Calculated properties

orthorhombic YBr2F [Immm]; r²SCAN+rVV10; electron mass parallel to the a-axis: 0.38 m_0; conduction-band effective mass along c: 1.1 m_0; b-axis electron effective mass: 3.1 m_0